Simulation summary

## K4 Np3 O12 Pb1 (Im3̄m)
r²SCAN shifted to the HSE06 gap results
n(0): 2.14
high-frequency dielectric constant: 4.58
refractive index n (λ = 589 nm): 2.24
νd: 15
energy at which direct absorption first reaches 1 per micrometre: 3.53 eV
calculated absorption threshold measured from the band-gap energy: 0.60 eV

## BaZrGe3O9 (P-6c2)
r2SCAN results
5p-projected electron count per Ba site in the occupied bands: 6.0
VBM-referenced center of mass of the occupied Ba 5p partial DOS: -10.27 eV
4d-projected electron count per Zr site in the occupied bands: 1.7
VBM-referenced center of mass of the occupied Zr 4d partial DOS: -2.74 eV
4s-projected electron count per Ge site in the occupied bands: 0.5
VBM-referenced center of mass of the occupied Ge 4s partial DOS: -6.96 eV

## europium aluminium borate (EuAl₃(BO₃)₄) (C2)
r2SCAN results
energy offset ΔE to the next same-spin valence band: 0.22 eV
E_VBM − E_VBM(opposite spin): 0.12 eV

## K4 Np3 O12 Sm1 (P1̄)
r²SCAN+U results
atomic volume: 15.9 Å^3/atom

## Au1 K1 Te3 (C2/c)
r²SCAN+rVV10 results
energy above hull (E_hull): 31 meV atom⁻¹
energy of cohesion: 2.89 eV per atom
theoretical density: 6.08 g/cc
formation energy with SOC: -0.430 eV per atom

## S6 Si1 Ta3 (P6₃/mcm)
r2SCAN results
mean Bader atomic volume of tantalum: 13.1 Å^3
mean Bader atomic volume of silicon: 13.8 Å^3
mean Bader atomic volume of sulfur: 22.3 Å^3

## Pd4 Pt1 Sc1 (Cmmm)
r2SCAN results
calculated band-gap energy: 0.00 eV

## As3 Cr2 Cu2 O1 (P4/nmm)
r²SCAN+rVV10 results
Cu-site Vzz: 1.14 ×10²¹ V/m²
ηQ(Cu): 0.17
magnitude of e²qQ/h at the Cu site: 6.08 MHz
maximum copper nuclear quadrupole resonance (NQR) frequency: 3.06 MHz
O-site Vzz: -1.98 ×10²¹ V/m²
ηQ(O): 0.00